TeO$_2$ (100) covered by Au (111) by r2SCAN+rVV10 with HSE06 band edges -> n-type Schottky barrier 2.42 eV
C2/m CuAl(11-2) on I-42d CuAlSe2(101) by r2SCAN+rVV10 with HSE06 band edges (remark: this method failed a lab check: a barrier's change between two metals on one substrate) -> n-type Schottky barrier 0.935 eV, p-type Schottky barrier 1.37 eV